Ti3TaO8 [Immm]; DFT (r2SCAN) (remark: doubtful: it includes the strain energy of another functional's geometry); formation energy from the elements: -3.26 eV/atom
Zr5CN4 [I4/m, tetragonal]; DFT-PBE (remark: doubtful: it includes the strain energy of another functional's geometry); formation energy from the elements: -1.63 eV/atom
SnGeSe4 [P-1, triclinic]; PET-OMat-S (machine-learned potential) (remark: doubtful: it includes the strain energy of another functional's geometry); formation energy from the elements: -0.20 eV/atom
HgMnTe2 [R3m, rhombohedral]; DFT-PBE (remark: not the ground state); formation energy from the elements: -0.12 eV/atom
AuO2 [Fm-3m, cubic]; MACE-MPA-0 (machine-learned potential); formation energy from the elements: 0.24 eV/atom
NiZnSn2 [P-3m1]; MS2 (remark: doubtful: it includes the strain energy of another functional's geometry); formation energy from the elements: -0.21 eV/atom
TaNb3P4 [Cc, monoclinic], Cc ordering, 50% unlike pairs; PBE+rVV10L (remark: doubtful: it includes the strain energy of another functional's geometry); formation energy from the elements: -1.01 eV/atom
HfZrTi2Si4 [Pmm2]; DFT-PBEsol; formation energy from the elements: -0.61 eV/atom
Ga3PAsBi [Imm2, orthorhombic]; TPSS (remark: doubtful: it includes the strain energy of another functional's geometry); formation energy from the elements: -0.14 eV/atom
ZrIrSi2 [Pmc21, orthorhombic]; DFT-PBEsol; formation energy from the elements: -0.62 eV/atom
Pb2CGe [R3m, rhombohedral]; PBE+D3; formation energy from the elements: 0.43 eV/atom
RbTiSSe [Pmm2]; DFT (LDA); formation energy from the elements: -1.07 eV/atom
LaGe3 [Pm-3m, cubic]; DFT (r2SCAN); formation energy from the elements: -0.39 eV/atom
WMo3Ru4 [P-6m2, hexagonal]; DFT-PBE; formation energy from the elements: 0.07 eV/atom
AuSbSSe [R3m, rhombohedral]; PBE+D3(BJ); formation energy from the elements: 0.07 eV/atom
HfSi5N8 [I-4, tetragonal]; DFT-PBE (remark: doubtful: it includes the strain energy of another functional's geometry); formation energy from the elements: -1.09 eV/atom